Sr$_5$Ga$_2$ (Ibam, #72) by r²SCAN → color coordinate L* 81, a* coordinate in CIELAB color space -3, CIE 1976 b* coordinate 4, C* 5
La$_3$MgPt$_2$AuIn$_2$ (Amm2, #38) by r²SCAN → color coordinate L* 78, a* coordinate in CIELAB color space -3, CIE 1976 b* coordinate 6, C* 7
Zr$_3$Ni$_8$Pt (R3m, #160) by r²SCAN → color coordinate L* 82, a* coordinate in CIELAB color space 2, CIE 1976 b* coordinate 6, C* 6
La$_2$RhIrB$_2$N$_2$ (P$\bar{4}$m2, #115) by r²SCAN → color coordinate L* 70, a* coordinate in CIELAB color space 0.00, CIE 1976 b* coordinate 1, C* 1
PdTi$_3$Se$_6$ (R$\bar{3}$, #148) by r²SCAN → color coordinate L* 67, a* coordinate in CIELAB color space 6, CIE 1976 b* coordinate -2, C* 6
CaAg$_3$Al$_3$ (P2$_1$/m, #11) by r²SCAN → color coordinate L* 85, a* coordinate in CIELAB color space -2, CIE 1976 b* coordinate -1, C* 2
La$_3$Ir$_2$In$_3$ (P$\bar{6}$2m, #189) by r²SCAN → color coordinate L* 81, a* coordinate in CIELAB color space 0.00, CIE 1976 b* coordinate 12, C* 12
La$_4$AuGaN (Cmcm, #63) by r²SCAN → color coordinate L* 76, a* coordinate in CIELAB color space 3, CIE 1976 b* coordinate 0.00, C* 3
HgIn$_2$F$_2$ (I4/mmm, #139) by r²SCAN → color coordinate L* 70, a* coordinate in CIELAB color space 3, CIE 1976 b* coordinate -8, C* 8
Rh$_3$PtGe$_2$ (Pmc2$_1$, #26) by r²SCAN → color coordinate L* 79, a* coordinate in CIELAB color space 1, CIE 1976 b* coordinate 3, C* 3
Ta$_2$NiP (Amm2, #38) by r²SCAN → color coordinate L* 78, a* coordinate in CIELAB color space -1, CIE 1976 b* coordinate 5, C* 5
Ag$_3$ZnAl$_4$ (Immm, #71) by r²SCAN → color coordinate L* 87, a* coordinate in CIELAB color space -1, CIE 1976 b* coordinate -1, C* 1